Calculated properties

outward transport of oxygen atoms at the Al3Ti (110) facet terminated by aluminum, 1.4 O atoms/nm², from the lowest-energy site at a depth of 2.15–5 Å to the lowest-energy site within 2.15 Å below the surface
functional: r2SCAN+rVV10 on rescaled rev-vdW-DF2 geometries
remark: not checked against measurements
Ea (overall, without ZPE): 0.26 eV